transition-state theory on HSE06-D3(BJ)//r2SCAN+rVV10 gives the reaction O-GaMe2* + iPrOH → O-GaMe(OiPr)* + CH4 (co-reactant's ligand exchange; following O-H* + GaMe3 → O-GaMe2* + CH4; the grafted Ga is bonded to one O and one OH of the surface) on α-cristobalite SiO₂(101) with a single-silanol density of 4.9 nm⁻² (A_cell = 1.63 nm²) (remark: r2SCAN+rVV10 missed its lab check on barriers) a decadic logarithm of the unimolecular rate constant (s⁻¹) for reaction of the adsorbed complex at 100 °C of -1.7, a decadic logarithm of the unimolecular rate constant (s⁻¹) for reaction of the adsorbed complex at 200 °C of 1.4, a decadic logarithm of the unimolecular rate constant (s⁻¹) for reaction of the adsorbed complex at 300 °C of 3.5 and a decadic logarithm of the unimolecular rate constant (s⁻¹) for reaction of the adsorbed complex at 400 °C of 4.9.